hybrid DFT (HSE06) gives one H atom captured by and sitting in an O vacancy of amorphous InGaZnO₄ (remark: a learned potential made the glass; not checked against measurements; in r2SCAN it would probably ionise first at some sites) a standard deviation over sites of the lowest single-hop barrier, charge +1, from H on metal to a hydroxyl of 0.27 eV and a spread (1σ) over sites in the smallest single-hop diffusion barrier of H among the cations, charge state +1 of 0.65 eV.